Computed values

Y3NbO7 (C2221) was studied in DFT-r2SCAN, where its bulk elastic modulus equals 146 GPa.
Nb₃Se₃S (P6₃/m) was studied in DFT-r2SCAN, where its bulk elastic modulus equals 86 GPa.
Within DFT-r2SCAN, ZnPt₂Pd₄ (C2/m) is found to have a bulk elastic modulus of 201 GPa.
Cs3TcH8 (I-42m) was studied in DFT-r2SCAN, where its bulk elastic modulus equals 22 GPa.
Within DFT-r2SCAN, IrRuV₆ (Amm2) is found to have a bulk elastic modulus of 247 GPa.
C11H18N2Sn (P-1) was studied in r2SCAN+rVV10, where its bulk elastic modulus equals 12 GPa.
ZrPd7 (I4/mmm) was studied in DFT-r2SCAN, where its bulk elastic modulus equals 180 GPa.
Within DFT-r2SCAN, ScEuGe (I4/mmm) is found to have a bulk elastic modulus of 51 GPa.
Within r2SCAN+U, Ti₄Sc₂O₉ (Cc) is found to have a bulk elastic modulus of 193 GPa.
RhNiSr (Imma) was studied in DFT-r2SCAN, where its bulk elastic modulus equals 98 GPa.
aluminum monoxycarbide (Al₂CO) (I4̄2d) was studied in DFT-r2SCAN, where its bulk elastic modulus equals 167 GPa.
Within DFT-r2SCAN, WNbZr (Imma) is found to have a bulk elastic modulus of 181 GPa.
FeZnGe₂O₆ (C2/c) was studied in r2SCAN+U, where its bulk elastic modulus equals 112 GPa.
GaIn₂La₆ (P6̄2m) was studied in DFT-r2SCAN, where its bulk elastic modulus equals 41 GPa.
Within DFT-r2SCAN, Pt₃MnSc₂Si₄ (P4̄m2) is found to have a bulk elastic modulus of 154 GPa.
MnCa₂N₃ (C2/c) was studied in DFT-r2SCAN, where its bulk elastic modulus equals 101 GPa.